DFT results

diamond cubic Si, nearest-neighbor In<sub>Si</sub>–Zn<sub>Si</sub> pair, charge 0, spin 1/2, about Cs symmetry, nucleus: Si with 4 Si at 2.35 to 2.36 Å, 3.78 Å from the atom with the most spin, mean of 2 alike
functional: DD-PBE0 on HSE06 geometries
remark: the cell is far too small for this state; the isotropic part lacks core polarization
A<sub>iso</sub>(²⁹Si): -2.45 MHz
²⁹Si anisotropic hyperfine parameter b (with A∥ = a + 2b): -1.93 MHz

bare, unpassivated (110) RuAl, Cl atom (bonded to Si, and to Ru of the surface; one of 4 alike) of intact adsorbed Si2Cl6, coverage 1.00 per nm²
functional: RPBE ΔSCF on r2SCAN+rVV10 geometries
remark: its lab check passed, but had no case like this; at best metastable, as a reacted form is lower
Cl 2p3/2 binding energy (referenced to the Fermi level, calibrated to one measured line): 200.49 eV

H-terminated 4H-SiC(000-1) with bilayer steps, reaction H* + H* → H2(g) (recombinative desorption) at an atom of a step's edge and the lower terrace's nearest (Si-H and C-H), 2.62 nm² cell
functional: RPBE//r2SCAN+rVV10
remark: not checked against measurements; a state with two lone dangling bonds may have a lower, spin-polarized form
E<sub>rxn</sub> to fully separated products: 3.24 eV

molybdenum (110) surface with an ordered (2×1) oxygen adlayer in three-fold hollows at half-monolayer coverage, tetrakis(dimethylamido)hafnium adsorbed, 1.12 nm² cell
functional: RPBE//r2SCAN+rVV10
remark: not checked against measurements; the adsorbed molecule has a nearly broken bond
energy of molecular adsorption, with negative values meaning bound: 0.66 eV

pristine (0001) facet of β-phase Si<sub>3</sub>N<sub>4</sub>, surface N atom (bonded to H and 2 Si; 0.3 Å below the adsorbate-free surface's top heavy atom) beside reacted HCl (split into Cl (on Si) and H (on N)), coverage 0.67 per nm²
functional: PBEsol ΔSCF on r2SCAN+rVV10 geometries
remark: its lab check passed, but had no case like this; the surface is metastable, as it has a lower form; other products may be lower
N 1s core ionization energy (relative to the vacuum level of the surface with no adsorbate, calibrated using one experimental peak): 403.64 eV
nitrogen 1s core-electron binding energy shift (ΔCEBE) from the same level in the substrate: 0.83 eV

amorphous InGaZnO4, Zn atom (with a share of the trapped electrons; neighbours O at 1.96, 2.01 and 2.12 Å; nearest metal Ga at 2.35 Å; 2.63 Å from the defect) at interstitial H (charge -1; as a hydroxyl; nearest metals Zn at 2.3 Å, Zn at 2.5 Å, Ga at 2.6 Å, Zn at 2.6 Å and Ga at 2.7 Å)
functional: r2SCAN
remark: not checked against measurements; a learned potential made the glass; metals trap two of the electrons, and in HSE06 such forms are almost never as stable as charge +1; without the cell's charged background, about 0.2 eV higher per unit of positive charge; with the core hole its sign may differ
Zn 1s BE shift (initial state only) vs. mean Zn BE of the defect-free film: 0.73 eV
defect-induced initial-state shift in the Zn 1s binding energy of the same atom: 0.67 eV

α-cristobalite SiO<sub>2</sub>(101) surface with 4.9 single silanol groups per nm², N atom (in a molecule with no bond to the surface; bonded to 2 C and Si; accepting an H bond from O) of intact adsorbed SiH(NMe2)3, coverage 0.61 per nm²
functional: HSE06 ΔSCF on r2SCAN+rVV10 geometries
remark: not checked against measurements
N 1s XPS chemical shift vs. gas-phase SiH[N(CH3)2]3 (N bonded to 2 C and Si): 0.34 eV

transition state of the gas-phase addition Nb((CH3)3CN)(N(CH3)2)3 + SiH4 → NbH(SiH3NC(CH3)3)(N(CH3)2)3, singlet path
functional: ωB97X-D3(BJ)
d(Si–H) of the breaking bond: 1.60 Å
Mayer bond order (MBO) of the Si–H bond being broken: 0.60
length of the forming Nb–H bond: 2.00 Å
forming-bond Nb-H Mayer BO: 0.34
length of the forming Si–N bond: 1.93 Å
forming-bond Si-N Mayer BO: 0.61

alpha-GaN, Sn<sub>Ga</sub>, charge +1, no free-carrier scattering, 1e20 defects/cm³, averaged over directions
functional: PBEsol (partly with r2SCAN force constants) + T-matrix and Boltzmann transport
remark: the same calculation in r2SCAN missed its lab check on dopants that give free carriers
κ<sub>lat</sub> at 300 K with the defects modeled as pure mass disorder: 158 W/(m·K)

gas-phase electron-impact dissociative ionization POCl<sub>2</sub> + e⁻ → O⁺ + PCl<sub>2</sub> + 2e⁻
functional: B2GP-PLYP-D3(BJ)//ωB97X-D3(BJ)
remark: not checked against measurements
thermochemical threshold E<sub>th</sub>(0 K): 18.43 eV

clean (0001) facet of Ru, reaction HfCp2Cl2 → Hf(C5H5)2Cl* + Cl* (HfCp2Cl2 = dichlorobis(cyclopentadienyl)hafnium) at a full inhibitor layer of (dimethylamino)trimethylsilane (bound by SiMe3(NMe2) → SiC5H14N* + ½ H2; 1.9 per nm²), 1.57 nm² cell, gas at 10 Pa
functional: transition-state theory on optB88-vdW//r2SCAN+rVV10
remark: not checked against measurements; a product has no bond to the surface, and might desorb; an unconfirmed saddle; other bonds change too; the inhibitors move aside, over an unknown barrier; the product can fall back, so it assumes a further step that takes 1 s; with estimated vibrations
lg(r<sub>net</sub> / s⁻¹) per site, competing pathways excluded, T = 150 °C: -12.0
lg(r<sub>net</sub> / s⁻¹) per site, competing pathways excluded, T = 250 °C: -12.5
lg(r<sub>net</sub> / s⁻¹) per site, competing pathways excluded, T = 350 °C: -12.7

gaseous TiClI, name: chloroiodotitanium
functional: CCSD(T)//ωB97X-D3(BJ)
remark: not checked against measurements; a ground state's spin is unsure; probably a little low, as the bonds to iodine come out too short
first VDE of the corresponding monoanion: 1.52 eV

HfO2 [Pca21], C on O's site next to Si on Hf's site, in its lowest form at each charge
functional: HSE06
remark: not checked against measurements
ΔE<sub>f</sub> (q = +2, E<sub>F</sub> = E<sub>VBM</sub>) at a hydrostatic volume change ΔV/V<sub>0</sub> = -1.5%: 1 meV
ΔE<sub>f</sub> (q = +2, E<sub>F</sub> = E<sub>VBM</sub>) at a hydrostatic volume change ΔV/V<sub>0</sub> = +1.5%: -45 meV
change in defect formation energy at -2% biaxial strain in the (001) plane for charge state +2, with the Fermi level at the VBM: 267 meV
change in defect formation energy at +2% biaxial strain in the (001) plane for charge state +2, with the Fermi level at the VBM: -437 meV
strain-induced shift in formation energy for charge state q = +2 with E<sub>F</sub> at the valence band maximum, uniaxial stress along [100], ε = -1%: 210 meV
strain-induced shift in formation energy for charge state q = +2 with E<sub>F</sub> at the valence band maximum, uniaxial stress along [100], ε = +1%: -228 meV

the gas-phase dissociative electron attachment e⁻ + P(OEt) → P⁻ + OEt
functional: r2SCAN-D4//ωB97X-D3(BJ)
remark: not checked against measurements; a structure keeps a stray imaginary mode
thermochemical threshold E<sub>th</sub>(0 K): 2.42 eV

intact In–O bond near the amorphous Al<sub>2</sub>O<sub>3</sub>/amorphous InGaZnO<sub>4</sub> interface, 3.3 Å into the amorphous InGaZnO4 from interface 2, total charge 0, reaction: In-O + HF → In-F + H-O
functional: RPBE
remark: one path at one site in one model; the start was held apart, and is no minimum; the start is hardly a minimum; more than one step, with one saddle converged; the path dips below its start; not checked against measurements
barrier for the forward reaction: 0.15 eV

amorphous InGaO_x (In/Ga = 1/1), O atom (bonded to 2 In and 1 Ga; 2.92 Å from the defect) at interstitial H (charge -1; as H on metal; nearest metals Ga at 1.7 Å, In at 2.0 Å, In at 2.7 Å, Ga at 3.0 Å and In at 3.6 Å)
functional: HSE06 on r2SCAN geometries
remark: such values missed their lab check; a learned potential made the glass; usually not the lowest form at this charge
¹⁷O NMR quadrupolar coupling parameter C_Q: 5.22 MHz

gaseous Ru(OAc)2⁺, quartet, cation of: bis(acetato)ruthenium
functional: PBE0-D3(BJ)//ωB97X-D3(BJ)
change in electronic energy from quartet to doublet: 0.36 eV

dissociation of adsorbed CH<sub>3</sub>CH into adsorbed CH<sub>2</sub>CH and H on Ir(111)
functional: optB88-vdW//rev-vdW-DF2
remark: not checked against measurements
ΔE<sub>r</sub> (each adsorbed species calculated separately): -0.26 eV

bare (001) face of TiSi<sub>2</sub> in the C54 structure (Strukturbericht notation), inhibitor layer of butanethiol (bound by BuSH → C4H9S* + H*), 1.57 nm² cell
functional: rev-vdW-DF2//r2SCAN+rVV10
remark: r2SCAN+rVV10 missed its lab check on layers' densities and losses; the slab has a lower form
stepwise reaction energy per added molecule for a coverage increase from 3.8 to 4.5 molecules/nm²: -1.39 eV
stepwise reaction energy per added molecule for a coverage increase from 4.5 to 5.1 molecules/nm²: -1.34 eV
stepwise reaction energy per added molecule for a coverage increase from 5.1 to 5.7 molecules/nm²: -0.39 eV

V_O near the m-HfO<sub>2</sub>(001)/a-SiO<sub>2</sub> interface, 5.9 Å into the monoclinic HfO2 from interface 1, at a site bonded to 3 Hf
functional: HSE06
remark: one site in one model; this method missed its lab check
vertical level above the valence band of monoclinic HfO<sub>2</sub>, charge +2 to +1: 4.79 eV
relaxation energy after the vertical transition from charge +2 to +1: 1.22 eV
vertical level above the valence band of monoclinic HfO<sub>2</sub>, charge +1 to +2: 2.28 eV
relaxation energy after the vertical transition from charge +1 to +2: 1.29 eV
configuration coordinate displacement ΔQ for the +2/+1 transition: 3.9 amu^½ Å

bare α-Al2O3(0001), C atom (in C3H5O2; bonded to 3 H and C) of reacted EtCOOH (split into C3H5O2 (on Al) and H (on O)), coverage 0.73 per nm²
functional: r2SCAN+rVV10
remark: other products may be lower
r(C-H): 1.09 Å
interatomic distance between bonded C atoms: 1.52 Å
height h above the top non-H atom of the adsorbate-free slab: 5.1 Å

fluorinated rutile GeO2(110), with 5.6 terminal F and 5.6 bridging F per nm², etch step *GeF2 + HCl(g) → *GeF2-Cl + H (on 1 O) (HCl splitting its H-Cl bond), at a site with one Ge that starts bonded to O at 1.84, O at 1.84, O at 1.86, O at 1.86, F at 1.92 and F at 1.92 Å, 1.07 nm² cell
functional: HSE06-D3(BJ)//r2SCAN+rVV10
remark: not checked against measurements; other bonds change too; sensitive to the slab's thickness; the product isn't quite the equation's
activation energy of the reverse reaction: 0.42 eV

hexagonal BN, Mn<sub>i</sub>, in the growth that favours it most, with chemical potentials relative to the elements of -0.1 eV for Mn
functional: r2SCAN+rVV10 with HSE06 band edges
remark: a lower state may be missing; not checked against measurements
formation energy (charge +1, Fermi level at VBM): 0.72 eV
formation energy (charge 0, Fermi level at VBM): 4.02 eV
formation energy (charge -1, Fermi level at VBM): 9.16 eV
midgap formation energy: 3.47 eV

adsorbed AlH<sub>3</sub>Br on W(110)
functional: r2SCAN+rVV10//rev-vdW-DF2
remark: the same calculation in rev-vdW-DF2 missed its lab check
formation energy relative to Al(s), HBr(g) and H<sub>2</sub>(g): -4.58 eV

AgSbTe2 [R-3m], r2SCAN structure
functional: r2SCAN + Boltzmann transport with a constant mean free path
remark: this method missed its lab check; without dispersion, so weakly bound layers or chains may lie too far apart; the lattice has imaginary phonons at 295 K in one or more functionals; the mean Hall coefficient's sign depends on the scattering that is assumed; the bands' parts of the mean Hall coefficient nearly cancel, so unequal scattering could change even its sign
ordinary Hall effect (OHE) coefficient in a weak a-axis magnetic field at 295 K (negative for electrons): 15.1 ×10⁻¹⁰ m³/C
low-field ordinary R<sub>H</sub> (295 K, H ∥ c): 17.2 ×10⁻¹⁰ m³/C
ordinary R<sub>H</sub> at 295 K (low-field limit, directional average, negative if electron-like): 15.8 ×10⁻¹⁰ m³/C

gas-phase ion-pair formation e⁻ + LaH(OMe)2 → La(OMe)2⁺ + H⁻ + e⁻
functional: ωB97M-V//ωB97X-D3(BJ)
remark: not checked against measurements
thermochemical threshold E<sub>th</sub>(0 K): 6.84 eV

vapor-phase elimination of atomic F from SnF<sub>4</sub> to give SnF<sub>3</sub>
functional: ωB97M-V//ωB97X-D3(BJ)
remark: not checked against measurements
dissociation energy at 0 K: 4.51 eV

a-Ga<sub>2</sub>O<sub>3</sub>, O atom (bonded to 3 Ga; 2.65 Å from the defect) at an O vacancy holding one H (charge -1; as H on metal; the missing O was bonded to 3 Ga; nearest metals Ga at 1.3 Å, Ga at 1.8 Å, Ga at 2.5 Å, Ga at 3.0 Å and Ga at 3.1 Å)
functional: HSE06 on r2SCAN geometries
remark: such values missed their lab check; a learned potential made the glass; metals trap two of the electrons, and in HSE06 such forms are almost never as stable as charge +1
¹⁷O NMR quadrupolar coupling parameter C_Q: 5.13 MHz

AlN [P63mc], Sn on N's site at the inversion domain boundary of the type IDB* on (10-10), charge -1
functional: r2SCAN
remark: not checked against measurements
ΔE<sub>seg</sub> (site adjacent to the fault plane, nearest position, negative = segregation favored): 0.082 eV
ΔE<sub>seg</sub> (most favorable site near the fault, negative = segregation favored): -0.018 eV

amorphous InZnO_x (In/Zn = 1/1), Zn atom (bonded to 5 O at 1.97 to 2.37 Å), defect-free, quenched sample 4
functional: LAK on r2SCAN geometries
remark: such values missed their lab check; a learned potential made the glass
electric quadrupole interaction constant C_Q(⁶⁷Zn): 13.4 MHz

anatase-type TiO<sub>2</sub> with a clean exposed (101) plane, ordered monolayer of the thiol C6H6S (R-SH → RS* + H*, R = phenyl, H* on a surface anion), 5.17 molecules per nm², 2 per cell
functional: rev-vdW-DF2
⟨N<sub>bonds</sub>⟩ (molecule–surface): 1 per molecule
mean molecule–substrate sulfur–titanium bond distance: 2.43 Å

hydroxylated m-ZrO<sub>2</sub>(-111) with 4.5 bridging OH/nm², reaction [C6H6N]* + Ru(tmm)(CO)3 → [C6H6N]Ru(tmm)(CO)2* + CO (Ru(tmm)(CO)3 = tricarbonyl(trimethylenemethane)ruthenium) at a full inhibitor layer of aniline (bound by aniline + OH* → C6H6N* + H2O; 2.3 per nm²), 1.33 nm² cell
functional: r2SCAN+rVV10
remark: not checked against measurements; the separated products may be too high
ΔE<sub>r</sub> for non-interacting reactants going to non-interacting products: 0.90 eV